Simulation summary

1. HfTiN2 (hafnium titanium nitride) (space group C2/m), (010) facet, 9.3 Å slab: r²SCAN WF 2.81 eV